{"formula": "thermal ALD of W on W(110) from WH2Cp2, then (CH3)2NNH2", "case": "doses: 10 Pa for 2 s then 100 Pa for 10 s, with 5 s purges", "xc": "a mean-field microkinetic model on rev-vdW-DF2 (worse than guessing on published processes)", "remark": "this model missed its lab check; the precursor already loosens a ligand as it lands; the model has no sink for the precursor's carbon, so any that stays limits growth; no growth of W, with solid C favoured; that may be false, as this functional puts deposition too far uphill", "net W GPC at 100 °C [atoms/nm²]": 0.00, "net W GPC at 200 °C [atoms/nm²]": 0.00, "net W GPC at 300 °C [atoms/nm²]": 0.00, "net W GPC at 400 °C [atoms/nm²]": 0.00}